Simulation summary

With DFT (r2SCAN), we obtain for an O atom (bonded to 1 In, 1 Ga and 1 Zn; to 2 In, 1 Ga and 1 Zn without the defect; 3.29 Å from the defect) at an O vacancy holding two H (charge 0; as two H on metals; the missing O was bonded to 2 In and 2 Zn; nearest metals Zn at 1.8 Å, Zn at 2.0 Å, In at 2.2 Å, Ga at 3.4 Å and Ga at 3.5 Å) in amorphous InGaZnO4 (cooled at 270 K/ps) (remark: such values missed their lab check; a learned potential made the glass; includes a lasting rearrangement of the glass) a ¹⁷O quadrupole coupling C_Q (eQV_zz/h) of 4.44 MHz and an asymmetry ηQ of the quadrupole coupling tensor of 0.38.